Calculated properties

| crystal | case | theory | remark | Ga 2p core-level shift (CLS) averaged over 7 Ga sites and referenced to the mean Ga binding energy in the defect-free film [eV] | minimum Ga 2p core-level binding-energy shift over 7 Ga sites (relative to the Ga mean in the defect-free film) [eV] | XPS binding-energy shift of Ga 2p from the gallium average in the defect-free film (highest value among 7 sites where the probed atom is Ga) [eV] |
|---|---|---|---|---|---|---|
| underdense amorphous InGaZnO$_4$ of density 5.24 g/cm³ | metal atom (of those within 4 Å) whose 1s level changes most at an O vacancy (charge +2) | r2SCAN ΔSCF | not checked against measurements; a learned potential made the glass; without the cell's charged background, about 0.2 eV higher per unit of positive charge; some sites include a lasting rearrangement of the glass | 0.62 | -0.56 | 1.62 |